compound & system & theory & remark & result \\
\hline
hydroxylated m-HfO2(-111) (2.3 terminal + 2.3 bridging OH nm⁻²) & recoil ejection of Hf from the surface, Hf bonded to 6 O atoms of the slab and 2.28 Å lower than the highest atom, initial velocity along the outward normal, 1.31 nm² supercell, T = 0 K & HSE06 on r²SCAN geometries & not checked against measurements & unrelaxed binding energy of Hf (cost of removal as a neutral atom, all atoms fixed) 24.70 eV \\
pristine Cu(110) after an uptake of 1.4 H atoms nm⁻² & recoil ejection of CuH from the surface, kick along the outward normal to the group CuH as a whole with ligands that it shared with its neighbours, which has 7 Cu-Cu and 2 H-Cu bonds to the surface and whose Cu lies 0.51 Å below the highest atom, 0.72 nm² cell at 0 K & RPBE on r²SCAN geometries & the same calculation in r2SCAN missed its lab check on differences between elements' cohesive energies & frozen-fragment dissociation energy for loss of neutral CuH 2.98 eV \\
Si0.5Ge0.5(100)-(2×1):H, one H per dimer atom, with an added O areal density of 6.5 nm⁻² & recoil ejection of O from the surface, O launched straight out along the surface normal, 1×O-Ge + 1×O-Si bonds, 1.23 Å under the highest atom, A = 1.22 nm², T = 0 K & RPBE on r²SCAN geometries & not checked against measurements & unrelaxed binding energy of O (cost of removal as a neutral atom, all atoms fixed) 7.34 eV \\
4H-SiC(0001), with one H on each top Si atom & recoil ejection of SiH from the surface, kick 25° from the outward normal at a random open azimuth to the group SiH as a whole, which has 3 Si-C bonds to the surface and whose Si lies 1.49 Å below the highest atom, 0.98 nm² cell at 0 K & r²SCAN+rVV10 on r²SCAN geometries & not checked against measurements & frozen-fragment dissociation energy for loss of neutral SiH 10.50 eV \\
fluorinated anatase TiO2(101), with 5.2 terminal F and 5.2 bridging F per nm² & recoil ejection of TiF from the surface, TiF with its shared ligands kicked outward normal to the surface, its Ti bonded to 5 surface O atoms and its F atoms making 1 bonds to surface Ti, Ti 2.80 Å under the uppermost atom, 1.16 nm², 0 K & PBEsol on r²SCAN geometries & not checked against measurements & frozen-fragment dissociation energy for loss of neutral TiF 18.68 eV \\
pristine Ru(0001) after an uptake of 1.3 O atoms nm⁻² & recoil ejection of RuO from the surface, kick along the outward normal to the group RuO as a whole with ligands that it shared with its neighbours, which has 9 Ru-Ru and 2 O-Ru bonds to the surface and whose Ru lies 1.09 Å below the highest atom, 0.76 nm² cell at 0 K & r²SCAN+rVV10 on r²SCAN geometries & the same calculation in r2SCAN missed its lab check on differences between elements' cohesive energies & frozen-fragment dissociation energy for loss of neutral RuO 10.46 eV \\
monolayer MoS2 decorated with O at 5.7 per nm² & recoil ejection of SO2 from the surface, outward normal kick, whole SO2 moiety, anchored by 2 S-O and 1 S-Mo bonds, S 1.18 Å below the highest atom, 1.40 nm² cell, 0 K & r2SCAN & not checked against measurements & frozen-fragment dissociation energy for loss of neutral SO2 5.23 eV \\
(110)-oriented Si slab with each top Si atom singly terminated by H & recoil ejection of H from the surface, H on top of the slab with 1 H-Si bond to the surface, kicked 50° off the outward normal along a random unobstructed azimuth, 1.25 nm² lateral cell, 0 K & r²SCAN+rVV10 on r²SCAN geometries & the same calculation in r2SCAN missed its lab check on differences between elements' cohesive energies & unrelaxed binding energy of H (cost of removal as a neutral atom, all atoms fixed) 3.50 eV \\
clean GaN(10-10) & recoil ejection of Ga from the surface, Ga bonded to 3 N atoms of the slab and 0.26 Å lower than the highest atom, initial velocity along the outward normal, 0.99 nm² supercell, T = 0 K & r2SCAN & not checked against measurements & unrelaxed binding energy of Ga (cost of removal as a neutral atom, all atoms fixed) 8.93 eV \\
AlN(10-10), with one F on each top Al and one H on each top N & recoil ejection of Al from the surface, kick along the outward normal to the Al atom, which has 4 Al-N bonds to the surface and lies 2.45 Å below the highest atom, 0.93 nm² cell at 0 K & r²SCAN+rVV10 on r²SCAN geometries & not checked against measurements & unrelaxed binding energy of Al (cost of removal as a neutral atom, all atoms fixed) 14.18 eV \\
initially bare MgO(100), then modified (O replaced by 2 Cl: 5.7 per nm²) & recoil ejection of Mg from the surface, kick along the outward normal to the Mg atom, which has 6 Mg-Cl bonds to the surface and lies 1.42 Å below the highest atom, 1.41 nm² cell at 0 K & r²SCAN+rVV10 on r²SCAN geometries & not checked against measurements & unrelaxed binding energy of Mg (cost of removal as a neutral atom, all atoms fixed) 9.69 eV \\
initially bare Ge(100), with buckled dimers (p(2×2)), then modified (added O: 1.6 per nm²) & recoil ejection of GeO from the surface, kick along the outward normal to the group GeO as a whole with ligands that it shared with its neighbours, which has 3 Ge-Ge, 1 Ge-O and 1 O-Ge bonds to the surface and whose Ge lies 0.82 Å below the highest atom, 1.28 nm² cell at 0 K & RPBE on r²SCAN geometries & the same calculation in r2SCAN missed its lab check on differences between elements' cohesive energies & frozen-fragment dissociation energy for loss of neutral GeO 3.76 eV \\